DFT results

With DFT-LDA, we obtain for trigonal NbMoSe4 [P-3m1] (remark: doubtful: it includes the strain energy of another functional's geometry) a formation energy of -0.8 eV per atom.
With DFT (r2SCAN), we obtain for triclinic Cu2CdTiSeS3 [P1] a formation energy of -0.8 eV per atom.
With hybrid DFT (HSE06), we obtain for orthorhombic KH2PO4 a formation energy of -2.0 eV per atom. As measured, KH2PO4 (I-42d) has a formation enthalpy of -362.7 kcal/mol (298 K).
With MACE-MPA-0 (machine-learned potential), we obtain for hexagonal Mg7Pb [P-6m2] a formation energy of 0.0 eV per atom.
With r2SCAN-L, we obtain for TaPt4Al5 [P4/mmm] (remark: doubtful: it includes the strain energy of another functional's geometry) a formation energy of -0.8 eV per atom.
Calculations on monoclinic La2NSF [C2/m] with DFT (r2SCAN) yield a formation energy of -2.8 eV per atom.
Calculations on rhombohedral KYIn2Cl6 [R3] (R3-type order, 70% pairs of dissimilar atoms) with PET-MAD-S 1.6 (machine-learned potential) (remark: doubtful: it relaxed to a cell whose proportions differ from the given one's by over 8%) yield a formation energy of -1.9 eV per atom.
Calculations on orthorhombic Hf2MoTiO8 [C222] with DFT (PBEsol) yield a formation energy of -3.0 eV per atom.
With DFT (r2SCAN), we obtain for cubic Zr4Ag3Pt5Sn4 [P-43m] a formation energy of -0.6 eV per atom.
Calculations on orthorhombic YNi2P2 [Fddd] with DFT (r2SCAN) yield a formation energy of -1.0 eV per atom.
Calculations on tetragonal InSnAs [I4mm] with hybrid DFT (HSE06) (remark: doubtful: it includes the strain energy of another functional's geometry) yield a formation energy of 0.1 eV per atom.
Calculations on tetragonal LaAu4Ge3 [P4/mmm] with hybrid DFT (HSE06) yield a formation energy of -0.4 eV per atom.